compound  space group  case  functional  remark  result  experiment
UNi4Zn  F-43m  Co substituting for Ni, 1 in 16  LDA  -  mean density of states in a window of roughly ±0.4 eV centred on E$_F$ 1.222 states/eV per atom  -
HfAt$_4$  P$\bar{1}$  neutral astatine vacancy (2-fold site), 30-atom cell  rVV10  -  net spin magnetisation per cell 1 μB; maximum atom-resolved spin moment 0.286 μB  -
Nb$_2$ZrC$_3$(010) slab  Immm  6.8 Å film  HSE06  doubtful: it includes the strain energy of another functional's geometry  specific surface energy 1.56 J/m2  -
ordered Hf$_{1.5}$Zr$_{0.5}$CSn(11$\bar{2}$0) slab  P3m1  5.0 Å film  PBEsol  doubtful  mean density of states in a window of roughly ±0.2 eV centred on E$_F$ 0.689 states/eV per atom  -
Bi$_2$Si$_3$O$_9$  P6$_3$/m  iridium substitutional on silicon, 1 in 6  r2SCAN  -  net spin magnetisation per cell 1 μB; maximum atom-resolved spin moment 0.428 μB  -
RuFe$_2$B$_3$  R32  -  SCAN+rVV10  -  mean density of states in a window of roughly ±0.4 eV centred on E$_F$ 0.367 states/eV per atom; enthalpy of mixing ΔH$_{mix}$ from the P$\bar{6}$m2 end members RuB and FeB 40.86 meV atom⁻¹  -
stannite ZnCu$_2$SiTe$_4$  -  selenium substitutional on zinc, 1 in 4  r2SCAN  -  calculated largest energy gap near the Fermi level 0.314 eV; calculated energy gap between occupied and unoccupied states 0.314 eV  undoped ZnCu2SiTe4 (stannite, I-42m): band gap = 1.47 eV (300 K, direct)
PtSnS$_3$Se  Cm  -  r²SCAN+D3(BJ)  -  heat of formation -0.54 eV atom⁻¹  -
ZnIr$_2$Zr(110) slab  Fm$\bar{3}$m  8.9 Å film  r²SCAN-L  -  calculated energy band gap 0.00 eV  -
α-bismuth ferrite  -  silver substitutional on bismuth, 1 in 6  PBEsol+DMFT  -  long-time d-shell moment in the paramagnet (maximum over sites) 4.663 μB; largest unscreened (instantaneous) d-shell local moment 4.694 μB  -
SnGa$_2$Mn$_2$(10$\bar{1}$0) slab  P$\bar{3}$m1  3.8 Å film  r2SCAN  -  mean density of states in a window of roughly ±0.2 eV centred on E$_F$ 0.488 states/eV per atom; near-E$_F$ spin polarization 14.32 %; maximum atom-resolved spin moment 4.008 μB  -
PdLa$_4$PSeS  P2/m  -  HISS  -  calculated energy band gap 0.00 eV  -
Hf$_3$Se  Cmcm  -  PET-OMat-S (machine-learned potential)  -  lowest ω$_{opt}$(Γ) (< 0 if imaginary) 68.31 cm-1  -
Rb2PdH2  I4/mmm  (001) surface, 6.3 Å film  HSE06  -  electron affinity χ 0.56 eV  -
Sn$_2$TeS$_6$  P$\bar{3}$1m  atomically thin sheet, 4 layers  LDA  -  ionization potential 6.14 eV  -
hexagonal titanium diboride  -  niobium substitutional on titanium, 4.17% Nb  BEEF-vdW  -  mean density of states in a window of roughly ±0.4 eV centred on E$_F$ 0.164 states/eV per atom  -
Ba2CaPd3O6  Fmmm  Cu substituting for Pd (site 2 of 2), 1 in 6  N12  -  net spin magnetisation per cell 1 μB; maximum atom-resolved spin moment 0.450 μB  -
Fe5Si  P4/mmm  (101) surface, 10.6 Å film  PBEsol  -  net magnetic moment μ 1.77 μB/atom  -
zinc-blende manganese selenide  -  -  SCAN  -  maximum atom-resolved spin moment 4.395 μB  -
InY$_4$S$_3$  I4/mmm  -  r2SCAN  -  heat of formation -1.83 eV atom⁻¹  -
Cr$_2$SnTe$_4$  I4$_1$/amd  -  r2SCAN  doubtful: the moment doesn't fit the electron count, so bands are partly filled on this k-mesh  calculated energy gap between occupied and unoccupied states 0.000 eV  -
SnPtPd  P31m  neutral carbon interstitial, 27-atom cell, from the pure elements  PBEsol  -  formation energy 3.21 eV  -
Ca$_3$Sr$_2$Ba(110) slab  P4/mmm  6.5 Å film  r2SCAN  -  average nearest-neighbor distance 3.933 Å; minimum distance between any two atoms 3.917 Å  -
NiTa  P4/nmm  -  HSE06  -  incompressibility 230 GPa  -